Calculated properties

Compound & Symmetry & Functional & Remark & Alloy formation enthalpy from the Im$\bar{3}$m parent compounds Ti$_3$Cr$_5$ and Ti$_3$Mn$_5$ [meV per atom] \\
\hline
cubic Ti$_3$Mn$_4$Cr & Im$\bar{3}$m, cubic & LDA & doubtful: it includes the strain energy of another functional's geometry & -77.08 \\